Computed values

* CuBa2HgO4 (P4/mmm), substitutional Au impurity at the Cu site, 1 in 4: PET-MAD-S 1.6 (machine-learned potential) substitutional energy 1.9 eV
* gamma-Nb4N3 (I4/mmm), substitutional Hf impurity at the Nb site (5-fold site), 1 in 20: DFT-PBEsol substitutional energy -1.1 eV
* Mg2Pd3Sn2 (R3m), Cd substituting for Pd (site 2 of 3), 1 in 12: DFT-PBEsol (remark: doubtful) substitutional energy 1.8 eV
* GaIn3As4 (P-4m2), substitutional Zn impurity at the In site (site 3 of 3), 1 in 12: MACE-MPA-0 (machine-learned potential) substitutional energy 0.1 eV
* AgAs2 (P2_1/c), substitutional Cu impurity at the Ag site, 1 in 8: DFT-HSE06 substitutional energy 0.0 eV
* Hg2CdS2Se (Cmc2_1), substitutional As impurity at the Se site, 1 in 6: PET-OMat-S (machine-learned potential) substitutional energy 1.4 eV
* CdSiP2 (I-42d), Bi substituting for Cd, 1 in 10: DFT-HSE06 substitutional energy 2.6 eV
* Mg2Cd2Se3Te (C2), Sb substituting for Se (site 2 of 2), 1 in 12: DFT-HSE06 (remark: doubtful: it includes the strain energy of another functional's geometry) substitutional energy 3.1 eV
* In7AlAs3Sb5 (P3m1), B substituting for Al, 1 in 4: DFT (LDA) (remark: doubtful: it includes the strain energy of another functional's geometry) substitutional energy 3.3 eV
* Mg6Si2N (Fm-3m), substitutional Sn impurity at the Mg site, 1 in 48: DFT (LDA) (remark: doubtful: it includes the strain energy of another functional's geometry) substitutional energy 0.9 eV
* LaYIrZn (F-43m), Ba substituting for La, 1 in 8: DFT-PBEsol (remark: doubtful) substitutional energy 1.3 eV
* SnGe9 (I-4m2), substitutional Al impurity at the Sn site, 1 in 5: DFT-r2SCAN substitutional energy -0.1 eV
* Rh4Ge3Si (Pm), substitutional As impurity at the Ge site (site 3 of 3), 1 in 12: MACE-MPA-0 (machine-learned potential) substitutional energy 0.2 eV
* TiW7 (Im-3m), Hf substituting for Ti, 1 in 4: r2SCAN+SOC (remark: doubtful: it includes the strain energy of another functional's geometry) substitutional energy 0.6 eV
* AlTi3B4 (Pmmm), substitutional Cd impurity at the Al site, 1 in 4: DFT-PBEsol substitutional energy 0.8 eV
* WNa6P4 (P6_3mc), substitutional As impurity at the P site (7-fold site), 1 in 16: GAM (remark: doubtful: it includes the strain energy of another functional's geometry) substitutional energy 0.2 eV
* CoMn3 (Pm-3m), substitutional Cu impurity at the Co site, 1 in 8: DFT-r2SCAN (remark: doubtful: it includes the strain energy of another functional's geometry) substitutional energy -8.3 eV
* RuTaBaAs2 (I-4m2), substitutional Ge impurity at the As site, 1 in 10: r2SCAN+SOC (remark: doubtful: it includes the strain energy of another functional's geometry) substitutional energy 0.8 eV
* Ga5Al2As5Sb2 (P1), Hg substituting for Ga (site 1 of 5), 1 in 10: optB86b-vdW (remark: doubtful: it includes the strain energy of another functional's geometry) substitutional energy 1.3 eV
* TiHfN2 (R-3m), substitutional Se impurity at the N site, 1 in 14: DFT-PBEsol substitutional energy 4.5 eV
* Ir4Sc2Mg2B (I4/mmm), substitutional Al impurity at the Mg site, 1 in 8: DFT-r2SCAN substitutional energy -0.7 eV
* ZrHfS3Te (P-3m1), substitutional Cl impurity at the S site (site 3 of 3), 1 in 18: MACE-MPA-0 (machine-learned potential) (remark: doubtful: it includes the strain energy of another functional's geometry) substitutional energy -0.3 eV
* Al2GaInO6 (R3m), substitutional Mg impurity at the Ga site, 1 in 4: DFT-PBEsol substitutional energy 0.3 eV
* SnAu2BaS4 (C222_1), substitutional Bi impurity at the Sn site, 1 in 4: optB86b-vdW (remark: doubtful: it includes the strain energy of another functional's geometry) substitutional energy 1.2 eV